Computed values

compound	space group	case	functional	remark	result	observed
HfZrCSe	R3m	+1.2% biaxial strain in the (0001) plane	DFT (PBE)	doubtful	mean Fermi velocity 5.219 10⁵ m/s	-
ordered In₀.₇₅Ga₀.₂₅	Cmmm	-	SCAN	doubtful	mean Fermi velocity 12.07 10⁵ m/s	-
LaGa3	Pm-3m	-	DFT (r2SCAN)	-	mean Fermi velocity 6.373 10⁵ m/s; shear modulus (Hill average) 36.41 GPa; Young's modulus (Hill average) 91.29 GPa; elastic constant C11 110.5 GPa; elastic constant C12 37.46 GPa; elastic constant C44 36.34 GPa	-
NiAs-type manganese monotelluride	-	-1% uniaxial strain along [1-100]	DFT (PBEsol)	-	mean Fermi velocity 3.025 10⁵ m/s; largest spin moment on one atom 3.921 μB	unstrained MnTe (NiAs type, P63/mmc): ordered moment 5 μB (for Mn)